1. Ba₂OS (R3̄m): LAK ΔHf -2.55 eV atom⁻¹
2. Ca₃Al₂As₄ (C2/c): PET-OMat-S (machine-learned potential) ΔHf -0.95 eV atom⁻¹
3. LuTaS₄ (P2/c): DFT-r2SCAN ΔHf -1.54 eV atom⁻¹
4. ScIrSi (P6̄2m): DFT-r2SCAN ΔHf -1.19 eV atom⁻¹